Simulation summary

According to PET-OMAD-S (machine-learned potential), Ta$_{4}$WTi$_{2}$C$_{7}$ (space group Cm) (-0.8% biaxial strain in the (001) plane) has a ΔE vs. the undeformed cell of 2.156 meV atom⁻¹ and a direction-averaged in-plane stress σ$_{ip}$ (positive for tension) of -4.104 GPa.
At the MACE-MPA-0 (machine-learned potential) level, TiMoH (space group Cm) (-0.8% biaxial strain in the (100) plane) shows a ΔE vs. the undeformed cell of 1.465 meV atom⁻¹ and a direction-averaged in-plane stress σ$_{ip}$ (positive for tension) of -2.487 GPa.
At the GFN1-xTB (tight binding) level, ordered Ge$_{0.3}$Si$_{0.7}$ (space group Imm2) (-1.5% biaxial strain in the (001) plane) shows a ΔE vs. the undeformed cell of 4.025 meV atom⁻¹ and a direction-averaged in-plane stress σ$_{ip}$ (positive for tension) of -1.923 GPa.
According to MEAM (force field), MnFe$_{5}$Ni$_{6}$ (space group P4/mmm) (-3% biaxial strain in the (001) plane) has a ΔE vs. the undeformed cell of 23.02 meV atom⁻¹ and a direction-averaged in-plane stress σ$_{ip}$ (positive for tension) of -11.11 GPa.